gas-phase abstraction Cu(P(CH3)3)(acac) + NH2 → Cu(CH3C(O)CHC(CH2)O)(P(CH3)3) + NH3, acac: acetylacetonate by transition-state theory with Eckart tunneling on r2SCAN-D4//ωB97X-D3(BJ) (remark: not checked against measurements) => log10 k at 100 °C (high-pressure limit, k in cm³ molecule⁻¹ s⁻¹) -13.6, log10 k at 200 °C (high-pressure limit, k in cm³ molecule⁻¹ s⁻¹) -13.5, log10 k at 300 °C (high-pressure limit, k in cm³ molecule⁻¹ s⁻¹) -13.4, log10 k at 400 °C (high-pressure limit, k in cm³ molecule⁻¹ s⁻¹) -13.3
Ru(cymene)(chd) + CH₃ → Ru(cyclo[C(C(CH₃)₂)CHCHC(CH₃)CHCH])(chd) + CH₄ (gas-phase abstraction), chd: 1,3-cyclohexadiene, cymene: p-cymene by transition-state theory with Eckart tunneling on PW6B95-D3(BJ)//ωB97X-D3(BJ) (remark: not checked against measurements) => log10 k at 100 °C (high-pressure limit, k in cm³ molecule⁻¹ s⁻¹) -15.8, log10 k at 200 °C (high-pressure limit, k in cm³ molecule⁻¹ s⁻¹) -15.4, log10 k at 300 °C (high-pressure limit, k in cm³ molecule⁻¹ s⁻¹) -15.0, log10 k at 400 °C (high-pressure limit, k in cm³ molecule⁻¹ s⁻¹) -14.7
the gas-phase insertion SiH2I2 + GeH2 → GeH3SiHI2 by transition-state theory with Eckart tunneling on PW6B95-D3(BJ)//ωB97X-D3(BJ) (remark: the same calculation in ωB97M-V missed its lab check on rates; part of the path wasn't followed, so the barrier may be higher; overstated, as the saddle lies below the reactants; may be far slower at low pressure) => log10 k at 100 °C (high-pressure limit, k in cm³ molecule⁻¹ s⁻¹) -9.9, log10 k at 200 °C (high-pressure limit, k in cm³ molecule⁻¹ s⁻¹) -10.4, log10 k at 300 °C (high-pressure limit, k in cm³ molecule⁻¹ s⁻¹) -10.9, log10 k at 400 °C (high-pressure limit, k in cm³ molecule⁻¹ s⁻¹) -11.3
ligand redistribution ReF₆(g) + SiH₂I₂(g) → ReF₅I(g) + SiH₂FI(g) by transition-state theory with Eckart tunneling on PBE0-D3(BJ)//ωB97X-D3(BJ) (remark: not checked against measurements; strong spin-orbit coupling is left out) => log10 k at 100 °C (high-pressure limit, k in cm³ molecule⁻¹ s⁻¹) -29.5, log10 k at 200 °C (high-pressure limit, k in cm³ molecule⁻¹ s⁻¹) -26.5, log10 k at 300 °C (high-pressure limit, k in cm³ molecule⁻¹ s⁻¹) -24.6, log10 k at 400 °C (high-pressure limit, k in cm³ molecule⁻¹ s⁻¹) -23.2
oxidative addition IrCl₃(g) + H₂O(g) → IrH(OH)Cl₃(g) by transition-state theory with Eckart tunneling on ωB97M-V//ωB97X-D3(BJ) (remark: this method missed its lab check on rates; may be far slower at low pressure; the pair may be trapped as a complex; strong spin-orbit coupling is left out) => log10 k at 100 °C (high-pressure limit, k in cm³ molecule⁻¹ s⁻¹) -22.9, log10 k at 200 °C (high-pressure limit, k in cm³ molecule⁻¹ s⁻¹) -20.9, log10 k at 300 °C (high-pressure limit, k in cm³ molecule⁻¹ s⁻¹) -19.6, log10 k at 400 °C (high-pressure limit, k in cm³ molecule⁻¹ s⁻¹) -18.6
the gas-phase protolysis Al(N(CH3)2)3 + PH3 → Al(N(CH3)2)2(PH2) + HN(CH3)2 by transition-state theory with Eckart tunneling on ωB97M-V//ωB97X-D3(BJ) (remark: this method missed its lab check on rates) => log10 k at 100 °C (high-pressure limit, k in cm³ molecule⁻¹ s⁻¹) -22.3, log10 k at 200 °C (high-pressure limit, k in cm³ molecule⁻¹ s⁻¹) -20.4, log10 k at 300 °C (high-pressure limit, k in cm³ molecule⁻¹ s⁻¹) -19.1, log10 k at 400 °C (high-pressure limit, k in cm³ molecule⁻¹ s⁻¹) -18.1
isolated-molecule (gas-phase) reaction Al(CH₃CH(CH₃)O)(CH₃)₂ + CH₃OH → Al(CH₃CH(CH₃)O)(CH₃O)(CH₃) + CH₄ by transition-state theory with Eckart tunneling on CCSD(T)//ωB97X-D3(BJ) (remark: the same calculation in ωB97M-V missed its lab check on rates; overstated, as the saddle lies below the reactants) => log10 k at 100 °C (high-pressure limit, k in cm³ molecule⁻¹ s⁻¹) -14.2, log10 k at 200 °C (high-pressure limit, k in cm³ molecule⁻¹ s⁻¹) -14.4, log10 k at 300 °C (high-pressure limit, k in cm³ molecule⁻¹ s⁻¹) -14.5, log10 k at 400 °C (high-pressure limit, k in cm³ molecule⁻¹ s⁻¹) -14.6
oxidative addition RuCl₄(g) + N₂H₄(g) → Ru(NH₂)₂Cl₄(g) by transition-state theory with Eckart tunneling on PW6B95-D3(BJ)//ωB97X-D3(BJ) (remark: the same calculation in ωB97M-V missed its lab check on rates; a ground state's spin is unsure; spin-contaminated; needs a change of spin, so may be far slower; may be far slower at low pressure; the pair may be trapped as a complex) => log10 of the triplet-channel high-pressure limiting rate coefficient in cm³ molecule⁻¹ s⁻¹ at 100 °C -20.5, log10 of the triplet-channel high-pressure limiting rate coefficient in cm³ molecule⁻¹ s⁻¹ at 200 °C -19.0, log10 of the triplet-channel high-pressure limiting rate coefficient in cm³ molecule⁻¹ s⁻¹ at 300 °C -18.0, log10 of the triplet-channel high-pressure limiting rate coefficient in cm³ molecule⁻¹ s⁻¹ at 400 °C -17.2
the gas-phase protolysis Ta(CH3)(NH2)2Cl2 + NH3 → Ta(NH2)3Cl2 + CH4 by transition-state theory with Eckart tunneling on CCSD(T)//ωB97X-D3(BJ) (remark: the same calculation in ωB97M-V missed its lab check on rates; its basis overbinds saddles with such heavy atoms, so the barrier is probably too low) => log10 k at 100 °C (high-pressure limit, k in cm³ molecule⁻¹ s⁻¹) -20.1, log10 k at 200 °C (high-pressure limit, k in cm³ molecule⁻¹ s⁻¹) -19.0, log10 k at 300 °C (high-pressure limit, k in cm³ molecule⁻¹ s⁻¹) -18.2, log10 k at 400 °C (high-pressure limit, k in cm³ molecule⁻¹ s⁻¹) -17.6
reaction of Ta(CH₃)₂Cl₂I with HI to form Ta(CH₃)Cl₂I₂ and CH₄ in the gas phase by transition-state theory with Eckart tunneling on PW6B95-D3(BJ)//ωB97X-D3(BJ) (remark: the same calculation in ωB97M-V missed its lab check on rates) => log10 k at 100 °C (high-pressure limit, k in cm³ molecule⁻¹ s⁻¹) -19.0, log10 k at 200 °C (high-pressure limit, k in cm³ molecule⁻¹ s⁻¹) -18.0, log10 k at 300 °C (high-pressure limit, k in cm³ molecule⁻¹ s⁻¹) -17.3, log10 k at 400 °C (high-pressure limit, k in cm³ molecule⁻¹ s⁻¹) -16.8
vapor-phase HCOOH addition to MoOCl₄ producing Mo(HCOO)(OH)Cl₄ by transition-state theory with Eckart tunneling on CCSD(T)//ωB97X-D3(BJ) (remark: not checked against measurements; may be far slower at low pressure; its basis overbinds saddles with such heavy atoms, so the barrier is probably too low) => log10 k at 100 °C (high-pressure limit, k in cm³ molecule⁻¹ s⁻¹) -30.5, log10 k at 200 °C (high-pressure limit, k in cm³ molecule⁻¹ s⁻¹) -27.1, log10 k at 300 °C (high-pressure limit, k in cm³ molecule⁻¹ s⁻¹) -24.9, log10 k at 400 °C (high-pressure limit, k in cm³ molecule⁻¹ s⁻¹) -23.3
gas-phase protolysis MoH2Cp2 + (CH3)3CNH2 → MoH((CH3)3CNH)Cp2 + H2 by transition-state theory with Eckart tunneling on PW6B95-D3(BJ)//ωB97X-D3(BJ) (remark: the same calculation in ωB97M-V missed its lab check on rates) => log10 k at 100 °C (high-pressure limit, k in cm³ molecule⁻¹ s⁻¹) -53.8, log10 k at 200 °C (high-pressure limit, k in cm³ molecule⁻¹ s⁻¹) -45.6, log10 k at 300 °C (high-pressure limit, k in cm³ molecule⁻¹ s⁻¹) -40.3, log10 k at 400 °C (high-pressure limit, k in cm³ molecule⁻¹ s⁻¹) -36.5
gas-phase reaction MoOCl4 + SiH3OSiOSiH3 → MoO(SiCl(OSiH3)2)Cl3, second reactant: a molecular model of a twofold Si, which is a silylene; surface modeled: silica by transition-state theory with Eckart tunneling on r2SCAN-D4//ωB97X-D3(BJ) (remark: not checked against measurements; overstated, as the saddle lies below the reactants) => log10 k at 100 °C (high-pressure limit, k in cm³ molecule⁻¹ s⁻¹) -9.6, log10 k at 200 °C (high-pressure limit, k in cm³ molecule⁻¹ s⁻¹) -9.6, log10 k at 300 °C (high-pressure limit, k in cm³ molecule⁻¹ s⁻¹) -9.9, log10 k at 400 °C (high-pressure limit, k in cm³ molecule⁻¹ s⁻¹) -10.5
oxidative addition Ni(CO)₃(g) + PH₃(g) → NiH(PH₂)(CO)₃(g) by transition-state theory with Eckart tunneling on ωB97M-V//ωB97X-D3(BJ) (remark: this method missed its lab check on rates; a far lower saddle may exist; may be far slower at low pressure) => log10 k at 100 °C (high-pressure limit, k in cm³ molecule⁻¹ s⁻¹) -30.2, log10 k at 200 °C (high-pressure limit, k in cm³ molecule⁻¹ s⁻¹) -26.6, log10 k at 300 °C (high-pressure limit, k in cm³ molecule⁻¹ s⁻¹) -24.2, log10 k at 400 °C (high-pressure limit, k in cm³ molecule⁻¹ s⁻¹) -22.5
the gas-phase protolysis Co(EtCp)2 + HCOOH → Co(EtCp)(HCOO) + EtCpH, EtCpH: 1-ethylcyclopentadiene by transition-state theory with Eckart tunneling on PW6B95-D3(BJ)//ωB97X-D3(BJ) (remark: the same calculation in ωB97M-V missed its lab check on rates; needs a change of spin, so may be far slower; another path, which needs no crossing of spins, may set the rate) => log10 of the high-pressure-limit rate constant (cm³ molecule⁻¹ s⁻¹) at 100 °C on the quartet surface -21.8, log10 of the high-pressure-limit rate constant (cm³ molecule⁻¹ s⁻¹) at 200 °C on the quartet surface -20.2, log10 of the high-pressure-limit rate constant (cm³ molecule⁻¹ s⁻¹) at 300 °C on the quartet surface -19.2, log10 of the high-pressure-limit rate constant (cm³ molecule⁻¹ s⁻¹) at 400 °C on the quartet surface -18.4
gas-phase ligand exchange MoO₂F₂ + CH₃CH(CH₃)OH → MoO₂(CH₃CH(CH₃)O)F + HF by transition-state theory with Eckart tunneling on ωB97M-V//ωB97X-D3(BJ) (remark: this method missed its lab check on rates) => log10 k at 100 °C (high-pressure limit, k in cm³ molecule⁻¹ s⁻¹) -15.8, log10 k at 200 °C (high-pressure limit, k in cm³ molecule⁻¹ s⁻¹) -15.8, log10 k at 300 °C (high-pressure limit, k in cm³ molecule⁻¹ s⁻¹) -15.7, log10 k at 400 °C (high-pressure limit, k in cm³ molecule⁻¹ s⁻¹) -15.6
insertion Sn(CH₃)₄(g) + GeH₂(g) → Sn(GeH₂CH₃)(CH₃)₃(g) by transition-state theory with Eckart tunneling on PBE0-D3(BJ)//ωB97X-D3(BJ) (remark: the same calculation in ωB97M-V missed its lab check on rates; may be far slower at low pressure) => log10 k at 100 °C (high-pressure limit, k in cm³ molecule⁻¹ s⁻¹) -13.4, log10 k at 200 °C (high-pressure limit, k in cm³ molecule⁻¹ s⁻¹) -13.4, log10 k at 300 °C (high-pressure limit, k in cm³ molecule⁻¹ s⁻¹) -13.4, log10 k at 400 °C (high-pressure limit, k in cm³ molecule⁻¹ s⁻¹) -13.4
bimolecular gas-phase abstraction step O + Hf(CH₃O)₄ → Hf(CH₃O)₃(HCHO) + OH by transition-state theory with Eckart tunneling on PBE0-D3(BJ)//ωB97X-D3(BJ) (remark: not checked against measurements; overstated, as the saddle lies below the reactants) => log10 k at 100 °C (high-pressure limit, k in cm³ molecule⁻¹ s⁻¹) -9.3, log10 k at 200 °C (high-pressure limit, k in cm³ molecule⁻¹ s⁻¹) -9.3, log10 k at 300 °C (high-pressure limit, k in cm³ molecule⁻¹ s⁻¹) -9.4, log10 k at 400 °C (high-pressure limit, k in cm³ molecule⁻¹ s⁻¹) -9.5
reaction of SiH₃OCH₃ with H₂ to form SiH₄ and CH₃OH in the gas phase by transition-state theory with Eckart tunneling on ωB97M-V//ωB97X-D3(BJ) (remark: this method missed its lab check on rates) => log10 k at 100 °C (high-pressure limit, k in cm³ molecule⁻¹ s⁻¹) -41.4, log10 k at 200 °C (high-pressure limit, k in cm³ molecule⁻¹ s⁻¹) -35.3, log10 k at 300 °C (high-pressure limit, k in cm³ molecule⁻¹ s⁻¹) -31.2, log10 k at 400 °C (high-pressure limit, k in cm³ molecule⁻¹ s⁻¹) -28.3
insertion RuCl₂(CO)₃(g) + SiF₂(g) → Ru(SiClF₂)Cl(CO)₃(g) by transition-state theory with Eckart tunneling on r2SCAN-D4//ωB97X-D3(BJ) (ωB97X-V for some structures) (remark: the same calculation in ωB97M-V missed its lab check on rates; in ωB97M-V at 300 °C it's limited by collisions, so only an upper bound; part of the path wasn't followed, so the barrier may be higher; overstated, as the saddle lies below the reactants; may be far slower at low pressure) => log10 k at 100 °C (high-pressure limit, k in cm³ molecule⁻¹ s⁻¹) -9.5, log10 k at 200 °C (high-pressure limit, k in cm³ molecule⁻¹ s⁻¹) -9.5, log10 k at 300 °C (high-pressure limit, k in cm³ molecule⁻¹ s⁻¹) -9.4, log10 k at 400 °C (high-pressure limit, k in cm³ molecule⁻¹ s⁻¹) -9.4
the gas-phase protolysis Rh(CH2CHCHCH2)Cp + CH3C(O)OH → Rh(CH2CHCHCH2)(CH3C(O)O) + CpH by transition-state theory with Eckart tunneling on PBE0-D3(BJ)//ωB97X-D3(BJ) (remark: the same calculation in ωB97M-V missed its lab check on rates) => log10 k at 100 °C (high-pressure limit, k in cm³ molecule⁻¹ s⁻¹) -30.3, log10 k at 200 °C (high-pressure limit, k in cm³ molecule⁻¹ s⁻¹) -27.1, log10 k at 300 °C (high-pressure limit, k in cm³ molecule⁻¹ s⁻¹) -25.0, log10 k at 400 °C (high-pressure limit, k in cm³ molecule⁻¹ s⁻¹) -23.5
gas-phase silylation Ni(EtCp)2 + SiH4 → Ni(EtCp)(SiH3) + EtCpH, EtCpH: 1-ethylcyclopentadiene by transition-state theory with Eckart tunneling on PBE0-D3(BJ)//ωB97X-D3(BJ) (remark: not checked against measurements) => log10 k at 100 °C (high-pressure limit, k in cm³ molecule⁻¹ s⁻¹) -32.9, log10 k at 200 °C (high-pressure limit, k in cm³ molecule⁻¹ s⁻¹) -28.8, log10 k at 300 °C (high-pressure limit, k in cm³ molecule⁻¹ s⁻¹) -26.1, log10 k at 400 °C (high-pressure limit, k in cm³ molecule⁻¹ s⁻¹) -24.1
reaction of BCl₃ with PH₃ to form BCl₂PH₂ and HCl in the gas phase by transition-state theory with Eckart tunneling on ωB97M-V//ωB97X-D3(BJ) (remark: this method missed its lab check on rates) => log10 k at 100 °C (high-pressure limit, k in cm³ molecule⁻¹ s⁻¹) -32.2, log10 k at 200 °C (high-pressure limit, k in cm³ molecule⁻¹ s⁻¹) -28.1, log10 k at 300 °C (high-pressure limit, k in cm³ molecule⁻¹ s⁻¹) -25.3, log10 k at 400 °C (high-pressure limit, k in cm³ molecule⁻¹ s⁻¹) -23.4
ligand redistribution RuH₃(O)F(g) + SiH₄(g) → RuH₄(O)(g) + SiH₃F(g) by transition-state theory with Eckart tunneling on PBE0-D3(BJ)//ωB97X-D3(BJ) (remark: not checked against measurements; a species has a lower, rearranged form) => log10 k at 100 °C (high-pressure limit, k in cm³ molecule⁻¹ s⁻¹) -15.3, log10 k at 200 °C (high-pressure limit, k in cm³ molecule⁻¹ s⁻¹) -14.9, log10 k at 300 °C (high-pressure limit, k in cm³ molecule⁻¹ s⁻¹) -14.5, log10 k at 400 °C (high-pressure limit, k in cm³ molecule⁻¹ s⁻¹) -14.3
reaction of ZrCl₄ with CH₃SH to form Zr(CH₃S)Cl₃ and HCl in the gas phase by transition-state theory with Eckart tunneling on r2SCAN-D4//ωB97X-D3(BJ) (remark: the same calculation in ωB97M-V missed its lab check on rates) => log10 k at 100 °C (high-pressure limit, k in cm³ molecule⁻¹ s⁻¹) -20.3, log10 k at 200 °C (high-pressure limit, k in cm³ molecule⁻¹ s⁻¹) -18.9, log10 k at 300 °C (high-pressure limit, k in cm³ molecule⁻¹ s⁻¹) -17.9, log10 k at 400 °C (high-pressure limit, k in cm³ molecule⁻¹ s⁻¹) -17.2
silylation channel of the gas-phase Ta(CH₃O)₅ + SiH₄ reaction leading to Ta(CH₃O)₄(SiH₃) + CH₃OH by transition-state theory with Eckart tunneling on PW6B95-D3(BJ)//ωB97X-D3(BJ) (remark: not checked against measurements) => log10 k at 100 °C (high-pressure limit, k in cm³ molecule⁻¹ s⁻¹) -31.5, log10 k at 200 °C (high-pressure limit, k in cm³ molecule⁻¹ s⁻¹) -27.7, log10 k at 300 °C (high-pressure limit, k in cm³ molecule⁻¹ s⁻¹) -25.2, log10 k at 400 °C (high-pressure limit, k in cm³ molecule⁻¹ s⁻¹) -23.4
gas-phase oxidative addition Ru(cod)(CO)2 + H2O → RuH(cod)(OH)(CO)2, cod: 1,5-cyclooctadiene by transition-state theory with Eckart tunneling on PBE0-D3(BJ)//ωB97X-D3(BJ) (remark: the same calculation in ωB97M-V missed its lab check on rates; may be far slower at low pressure) => log10 k at 100 °C (high-pressure limit, k in cm³ molecule⁻¹ s⁻¹) -25.7, log10 k at 200 °C (high-pressure limit, k in cm³ molecule⁻¹ s⁻¹) -23.4, log10 k at 300 °C (high-pressure limit, k in cm³ molecule⁻¹ s⁻¹) -21.7, log10 k at 400 °C (high-pressure limit, k in cm³ molecule⁻¹ s⁻¹) -20.6
formation of Sb(N(CH₃)₂)2(SiH₃) and HN(CH₃)₂ from Sb(N(CH₃)₂)3 and SiH₄ in the gas phase by transition-state theory with Eckart tunneling on ωB97M-V//ωB97X-D3(BJ) (remark: not checked against measurements) => log10 k at 100 °C (high-pressure limit, k in cm³ molecule⁻¹ s⁻¹) -30.0, log10 k at 200 °C (high-pressure limit, k in cm³ molecule⁻¹ s⁻¹) -26.3, log10 k at 300 °C (high-pressure limit, k in cm³ molecule⁻¹ s⁻¹) -23.9, log10 k at 400 °C (high-pressure limit, k in cm³ molecule⁻¹ s⁻¹) -22.2
reaction of GaF₃ with CH₃SH to form Ga(CH₃S)F₂ and HF in the gas phase by transition-state theory with Eckart tunneling on CCSD(T)//ωB97X-D3(BJ) (remark: the same calculation in ωB97M-V missed its lab check on rates; overstated, as the saddle lies below the reactants; its basis overbinds saddles with such heavy atoms, so the barrier is probably too low) => log10 k at 100 °C (high-pressure limit, k in cm³ molecule⁻¹ s⁻¹) -9.6, log10 k at 200 °C (high-pressure limit, k in cm³ molecule⁻¹ s⁻¹) -10.1, log10 k at 300 °C (high-pressure limit, k in cm³ molecule⁻¹ s⁻¹) -10.6, log10 k at 400 °C (high-pressure limit, k in cm³ molecule⁻¹ s⁻¹) -11.0
gas-phase reaction of TiF₄ with CH₃C(O)OH to form Ti(CH₃C(O)O)F₃ by proton transfer and HF elimination by transition-state theory with Eckart tunneling on PBE0-D3(BJ)//ωB97X-D3(BJ) (remark: the same calculation in ωB97M-V missed its lab check on rates) => log10 k at 100 °C (high-pressure limit, k in cm³ molecule⁻¹ s⁻¹) -17.6, log10 k at 200 °C (high-pressure limit, k in cm³ molecule⁻¹ s⁻¹) -16.8, log10 k at 300 °C (high-pressure limit, k in cm³ molecule⁻¹ s⁻¹) -16.3, log10 k at 400 °C (high-pressure limit, k in cm³ molecule⁻¹ s⁻¹) -16.0
the gas-phase reaction CoCp2 + Si(NH2)4 → Co(NH2)Cp + Si(NH2)3(cyclo[CHCHCHCHCH]), second reactant: a molecular model of an amino group; surface modeled: silicon nitride by transition-state theory with Eckart tunneling on PW6B95-D3(BJ)//ωB97X-D3(BJ) (remark: not checked against measurements; another of the model's groups binds in the highest saddle, which may lie too low; needs a change of spin, so may be far slower; a path in another spin may be far faster) => log10 of the high-pressure-limit rate constant (cm³ molecule⁻¹ s⁻¹) at 100 °C on the quartet surface -32.4, log10 of the high-pressure-limit rate constant (cm³ molecule⁻¹ s⁻¹) at 200 °C on the quartet surface -28.7, log10 of the high-pressure-limit rate constant (cm³ molecule⁻¹ s⁻¹) at 300 °C on the quartet surface -26.3, log10 of the high-pressure-limit rate constant (cm³ molecule⁻¹ s⁻¹) at 400 °C on the quartet surface -24.6
gas-phase silylation Ru(CH₂CHCH₂)₂(1,5-C8H12) + SiH₄ → Ru(CH₂CHCH₂)(SiH₃)(1,5-C8H12) + CH₃CHCH₂, cod: 1,5-cyclooctadiene by transition-state theory with Eckart tunneling on PBE0-D3(BJ)//ωB97X-D3(BJ) (remark: not checked against measurements; part of the path wasn't followed, so the barrier may be higher) => log10 k at 100 °C (high-pressure limit, k in cm³ molecule⁻¹ s⁻¹) -21.9, log10 k at 200 °C (high-pressure limit, k in cm³ molecule⁻¹ s⁻¹) -20.0, log10 k at 300 °C (high-pressure limit, k in cm³ molecule⁻¹ s⁻¹) -18.7, log10 k at 400 °C (high-pressure limit, k in cm³ molecule⁻¹ s⁻¹) -17.8